First-principles data

Formula & Symmetry & Functional & Result \\
\hline
monoclinic SiSe$_{2}$ (silicon(IV) selenide) & P2$_{1}$/c & r2SCAN+rVV10 & maximum phonon frequency 508 cm⁻¹; mean vibrational frequency 218 cm⁻¹; Debye temperature from the mean lattice vibrational frequency 418 K; max. phononic bandgap width 100 cm⁻¹; vibrational energy at 0 K 40.6 meV atom⁻¹; specific heat c$_{v}$ at 298 K 0.355 J/g·K \\
KH3PO3F & P21/c & r2SCAN meta-GGA & maximum phonon frequency 2926 cm⁻¹; zone-center wavenumber ν$_{LO}$ of the highest longitudinal mode 2926 cm⁻¹; mean vibrational frequency 751 cm⁻¹; Debye temperature from the mean lattice vibrational frequency 1440 K; max. phononic bandgap width 774 cm⁻¹; vibrational energy at 0 K 139.6 meV atom⁻¹ \\